Computed values

BiSn2Sr2, (110) film, about 9 Å thick (on the ordered crystal's own axes), with Cd for the outermost Sn / GGA-PBEsol (remark: doubtful) / density of states within about 0.2 eV of the Fermi level: 0.603 states/eV per atom
Zr3IrRh2Zn3 (P-62m), (10-10) surface, 6.3 Å film / GGA-PBEsol / density of states within about 0.2 eV of the Fermi level: 0.610 states/eV per atom
CoIrNb(10-10) (P63/mmc), 10.9 Å film / LDA / density of states within about 0.2 eV of the Fermi level: 0.745 states/eV per atom
CaPt6B2 (P6/mmm) / r²SCAN / density of states within about 0.2 eV of the Fermi level: 0.285 states/eV per atom
Ti2Hf3N5(110) (I4/mmm), 8.8 Å film / mBEEF (remark: doubtful) / density of states within about 0.2 eV of the Fermi level: 0.453 states/eV per atom
ZnAgYLa(110) (F-43m), 15.5 Å film / HSEsol / density of states within about 0.2 eV of the Fermi level: 0.680 states/eV per atom
BiSn2Ga2(101) (I4/mmm), 11.2 Å film / r²SCAN / density of states within about 0.2 eV of the Fermi level: 0.432 states/eV per atom
Mo2WTa(010) (Immm), 9.0 Å film / HSE06 / density of states within about 0.2 eV of the Fermi level: 0.576 states/eV per atom
AlSc2Si2 (P4/mbm) / r²SCAN / density of states within about 0.2 eV of the Fermi level: 0.303 states/eV per atom
Ga5AgMg4(110) (P4/mmm), 8.5 Å film / HSE06 / density of states within about 0.2 eV of the Fermi level: 0.336 states/eV per atom
In2TeSe(11-20) (R-3m), 4.2 Å film / LDA / density of states within about 0.2 eV of the Fermi level: 0.508 states/eV per atom
Nb5Cr4Fe (P4/mmm) / r2SCAN+rVV10 / density of states within about 0.2 eV of the Fermi level: 0.810 states/eV per atom / spin polarisation near the Fermi level: -41.07 % / largest spin moment on one atom: 1.662 μB